Simulation summary

| Compound | Symmetry | System | Functional | Remark | ¹¹B isotropic HFCC [MHz] | Axial part b of the boron-11 hyperfine tensor (where A∥ = a + 2b) [MHz] |
|---|---|---|---|---|---|---|
| BN | F-43m | O on N's site next to Si on B's site, charge +1, spin 1/2, about Cs symmetry, nucleus: B with 4 N at 1.56 to 1.58 Å, 2.44 Å from the atom with the most spin | r2SCAN on HSE06 geometries | this charge is never the stable one; in a test radical the isotropic part was over 25% off the all-electron value | 5.09 | 0.46 |